First-principles data

Task: estimate the r²SCAN result for orthorhombic barium metaniobate (space group C222₁) (remark: without LO-TO splitting).
Answer: highest zone-center phonon 901 cm-1